DFT results

We ran PBEsol on Ba5Bi3O in No. 69 and found that its mean density of states in a window of roughly ±0.4 eV centred on E_F is 0.269 states/eV per atom.
When arsenic on the sulfur site (5-fold site) in Ba6ZrS8 in No. 225 (sublattice concentration 1/16) is calculated with PBEsol, the net spin magnetization integrated over the cell is 1 μB and the maximum site-projected spin moment is 0.449 μB.
We ran optPBE-vdW on In6TiGa11Sb18 in No. 1 (remark: doubtful: the moment doesn't fit the electron count, so bands are partly filled on this k-mesh) and found that its maximum site-projected spin moment is 0.652 μB.
When the (110) surface of HfZrBi in I4mm (5.3 Å film) is calculated with TM, the work function φ is 3.90 eV.